DFT results

1. an SnS-type monolayer of SnSiSSe (Si and S above, Sn and Se below), relaxed from a polar start: DFT-r2SCAN (remark: not checked against measurements; the polarization's branch is taken from another method; another form is lower than the polar one) in-plane 2D polarization 540 pC/m, effective charge of a metal atom over its polar displacement 3.8 e
2. an SnS-type monolayer of SnGeSeTe (Ge and Se above, Sn and Te below), relaxed from a polar start: HSE06 on r²SCAN+rVV10 geometries (remark: not checked against measurements; another form is lower than the polar one) in-plane 2D polarization 389 pC/m, electrostatic potential step (vacuum above minus below) -0.343 V, effective charge of a metal atom over its polar displacement 4.7 e